Formula, Symmetry, System, Functional, Remark, Result
Ruddlesden-Popper-type Sr₄Ti₃O₁₀, -, "(001) film at -0.5% biaxial strain, space group Cmce, the ideal Ruddlesden-Popper cell's axes a ≤ b", DFT-LDA, the same calculation in PBEsol on the r2SCAN+rVV10 structure missed its lab check, optical dielectric constant ε_opt (E ∥ a) 5.78; relative permittivity at optical frequencies for E ∥ b 5.78; cc component of the high-frequency dielectric tensor ε∞ 5.52
amorphous InGaZnO4 (cooled at 3 K/ps), -, "H atom (neighbours In at 1.75 Å (which has 5 O); nearest O at 2.41 and 2.73 Å) at an O vacancy holding one H (charge -1; as H on metal; the missing O was bonded to 2 In and 1 Ga; nearest metals Ga at 1.5 Å, In at 1.8 Å, In at 2.3 Å, Zn at 3.1 Å and Zn at 3.2 Å)", HSE06 on r²SCAN geometries, "such values missed their lab check, which had only other elements; a learned potential made the glass; it may ionize in a larger cell; metals trap two of the electrons, and in HSE06 such forms are almost never as stable as charge +1", C_Q(²H) 0.059 MHz; quadrupole asymmetry parameter η 0.06
amorphous SiO₂ surface at a coverage of 4.1 Si-CH₃ groups per nm², -, "C atom (in a molecule with no bond to the surface; bonded to 2 H, C and P) of intact adsorbed BuPO3H2, surface coverage 0.69 nm⁻²", r²SCAN+rVV10, "one small patch, and a learned potential made the glass", "d(C–H) 1.09 Å; bond length d(C-C) 1.53 Å; d(C–P) 1.79 Å; height along the surface normal, measured from the adsorbate-free slab's topmost heavy atom 0.9 Å"
rutile SnO2, P42/mnm, "Li on Sn's site, charge -3, no free-carrier scattering, 1e20 defects/cm³, averaged over directions", PBEsol (partly with r²SCAN force constants) + T-matrix and Boltzmann transport, the same calculation in r2SCAN missed its lab check on dopants that give free carriers; the defect's scattering is probably a little low, lattice contribution to thermal conductivity at 300 K including boundary scattering with Lb = 20 nm 8.24 W/m·K; lattice contribution to thermal conductivity at 300 K including boundary scattering with Lb = 100 nm 13.5 W/m·K; lattice contribution to thermal conductivity at 300 K including boundary scattering with Lb = 1000 nm 19.7 W/m·K
m-hafnia, -, "hafnium–oxygen divacancy, charge -1, spin 1/2, on the O site with 3 Hf at a mean 2.08 Å, about C1 symmetry, nucleus: Hf with 7 O at 2.05 to 2.23 Å, 2.19 Å from the atom with the most spin", r²SCAN on HSE06 geometries, this charge is never the stable one, net spin within the atom's Voronoi cell -0.012 electrons
hexagonal aluminum nitride (AlN), P6₃mc, "WZ, uniaxial strain ⊥ (0001), laterally clamped", RPBE, -, true axial stress σt under 16.5% tensile strain 33.5 GPa; true axial stress σt under 18% tensile strain 30.7 GPa
isolated Li⁰–Te⁰ atom pair, -, lowest-energy electronic solution found, scalar-relativistic r²SCAN, -, energy separation of the two lowest-lying electronic configurations found at an internuclear distance of 1.6 Å 0.82 eV; energy separation of the two lowest-lying electronic configurations found at an internuclear distance of 1.8 Å 0.12 eV; energy separation of the two lowest-lying electronic configurations found at an internuclear distance of 2 Å 0.31 eV
N-decorated O vacancy near the interface of amorphous HfO₂ on amorphous InGaZn₄O₇, -, "d_int = 1.0 Å (in a-HfO₂, from interface #1)", TASK, one site in one model; a metastable level in HSE06; the same calculation in HSE06 missed its lab check, thermodynamic transition level ε(0/-1) relative to the valence band maximum of amorphous InGaZn₄O₇ 1.24 eV